{"compound": "monoclinic Sn(NH2)2F2", "space_group": "#12", "system": "at a temperature of 300 K", "method": "r2SCAN+rVV10", "lattice contribution to the thermal conductivity along b within one grain of size 100 nm [W/(m·K)]": 11}
{"compound": "L12 Mn3Rh", "method": "r2SCAN+SOC", "Mn orbital moment for magnetization along the c axis [Bohr magnetons]": 0.013, "Mn orbital moment for magnetization along the a axis [Bohr magnetons]": 0.013, "Rh orbital moment for magnetization along the a axis [Bohr magnetons]": 0.010}
{"compound": "monoclinic ZrIr", "space_group": "#11", "system": "iridium-193 Mössbauer spectra", "method": "r2SCAN", "quadrupolar splitting for Ir [mm/s]": 1.27, "main component Vzz of the EFG tensor at Ir [×10²¹ V/m²]": 8.10, "Ir quadrupolar asymmetry parameter ηQ": 0.31}
{"compound": "tetragonal BaZnAsF", "space_group": "#129", "system": "promethium replacing barium (PmBa), defect formation energy minimized over growth conditions", "method": "r2SCAN with HSE06 band edges", "remark": "further charges may be stable", "defect formation energy at the valence band maximum (q = +1) [eV]": -0.22, "defect formation energy at the valence band maximum (q = 0) [eV]": 0.77}